Simulation summary

We ran DFT (r2SCAN) on CeCuGe2 (Cmcm, orthorhombic) and found that its copper electric field gradient (Vzz) is 0.23 ×10²¹ V/m², its ηQ(Cu) is 0.28, its magnitude of the Cu quadrupole coupling constant is 1.24 MHz and its highest Cu NQR frequency is 0.628 MHz.
We ran r2SCAN+rVV10 on K2AuTaSe4 (Fddd, orthorhombic) and found that its average Bader charge of K is 0.83 e, its average Bader charge of Au is -0.14 e, its average Bader charge of Ta is 1.76 e and its average Bader charge of Se is -0.82 e.
When CdCr4Se8 (F-43m) is calculated with DFT (r2SCAN), the magnetization is 0.40 T and the spin polarization at EF is 50 %.
When Nb2Cr3Al (R-3m, rhombohedral) is calculated with DFT (r2SCAN), the g(EF) is 0.54 per eV per atom.
We ran DFT (r2SCAN) on Zr6Co2Ir (Immm, orthorhombic) and found that its closest Co–Co contact distance is 2.46 Å, its minimum Zr–Co interatomic distance is 2.47 Å and its minimum Zr–Ir interatomic distance is 2.73 Å.
We ran DFT (r2SCAN) on ScPt5Zn4 (P4/mmm) and found that its mean imaginary dielectric constant ε₂ due to interband transitions at wavelengths of 800 to 2500 nm is 45.
When C8H16O6S4Sn (C2/c) is calculated with r2SCAN+rVV10, the average Bader volume of Sn is 11.8 Å³, the average Bader volume of H is 5.9 Å³, the average Bader volume of C is 9.2 Å³, the average Bader volume of O is 16.6 Å³ and the average Bader volume of S is 23.0 Å³.
When Cs2HgBr4 (P21/c, monoclinic) is calculated with r2SCAN+rVV10, the hole effective mass at 3° from the a axis is 0.85 m_e, the hole effective mass along b is 11 m_e and the effective hole mass along a direction tilted 3° from the normal to the a–b plane is 23 m_e.